| compound | space group | case | functional | remark | result |
|---|---|---|---|---|---|
| Ga1 In1 O4 Zn1 | P2/m | W at the In position complexed with Mg at the Zn position (WIn–MgZn), Ga and Zn ordered in rows, charge +1, spin 1, on the In site with 6 O at a mean 2.19 Å, about C1 symmetry, nucleus: W with 6 O at 2.02 to 2.12 Å, part of the defect and with the most spin | DFT-HSE06 | transition-metal guests' couplings missed their lab check; sensitive to the k-mesh; much of the isotropic part may be the PAW potential's error; the PAW potential made test molecules' isotropic parts too large; rough, as it's sensitive to the k-mesh; the orbital term is left out, and may be large; the isotropic part lacks core polarization; in a test radical the isotropic part was over 25% off the all-electron value | ¹⁸³W Fermi contact coupling a_iso -112 MHz |
| surface-fluorinated monoclinic HfO2(-111) (F coverage: 18.3 atoms/nm²) | - | reaction Hf(HCOO)4* → Hf vacancy + Hf(HCOO)4(g) at a top Hf atom (originally bonded to 6 F; already out on the surface, 6.3 Å from its lattice site), restructured surface, 1.31 nm² supercell | rev-vdW-DF2//r2SCAN+rVV10 | not checked against measurements; the last uptake includes an O atom's return to its site; the surface has many rebuilt forms, and lower ones may exist; the surface is metastable, as it has a lower form | energy to desorb the etch product 3.46 eV |
| SiCl4 adsorbate on CoSi2(111) (Si termination) precovered with diisopropyl-diazabutadiene at 0.7 nm⁻² | - | 1.49 nm² cell, iPr-dad: 1,4-diisopropyl-1,4-diazabutadiene | rev-vdW-DF2 | this method missed its lab check on clean surfaces; the clean surface's cell may differ in width | shift in adsorption energy vs. the clean surface (positive if weaker) -0.12 eV |
| cubic diamond (C) | - | Sn-vacancy complex (VC–SnC), charge +1, spin 1/2, about C2h symmetry, nucleus: C with 3 C at 1.51 to 1.52 Å and 1 Sn at 2.10 Å, 2.85 Å from the atom with the most spin, mean of 4 alike | r2SCAN on HSE06 geometries | - | integrated spin magnetization in the atom's Voronoi volume 0.068 electrons |
| Ga1 N1 | - | interstitial F complexed with Al at the Ga position (F_{i}–Al_{Ga}), charge 0, spin 1/2, about Cs symmetry, nucleus: N with 4 Ga at 1.92 to 1.96 Å, 2.79 Å from the atom with the most spin, mean of 2 alike | DFT-HSE06 | this charge is never the stable one | p-orbital spin population in the atom's PAW sphere 0.012 electrons |
| diamond cubic Si | Fd-3m | Au on Si's site next to interstitial Cr, charge +1, spin 1, about C3v symmetry, nucleus: Si with 4 Si at 2.34 to 2.35 Å, 4.82 Å from the atom with the most spin, mean of 3 alike | DFT-HSE06 | may be spin-contaminated; the isotropic part lacks core polarization | ²⁹Si HFC Axx (principal value of smallest magnitude) -4.05 MHz; ²⁹Si hyperfine parameter A2 (principal values ordered by magnitude) -7.98 MHz; largest-magnitude principal component of A(²⁹Si) -8.11 MHz |
| amorphous mixed oxide of indium, gallium and zinc in the atomic proportions 2:3:1 | - | In atom (bonded to 5 O; 4.00 Å from the defect) at interstitial H (charge -1; as H on metal; nearest metals Ga at 1.9 Å, Ga at 2.0 Å, In at 2.0 Å, Zn at 2.6 Å and In at 3.3 Å) | DFT-r2SCAN | not checked against measurements; a learned potential made the glass; usually not the lowest form at this charge; without the cell's charged background, about 0.2 eV higher per unit of positive charge; with the core hole its sign may differ | initial-state In 1s binding energy relative to the average for indium in the defect-free film -0.12 eV; defect-induced initial-state shift in the In 1s binding energy of the same atom -0.04 eV |
| InAl3P4 | P-43m | Ba on In's site, an ordered alloy | DFT-HSE06 | a charge may not be stable; a further charge may be stable; not checked against measurements | max. stable charge state q 1 e |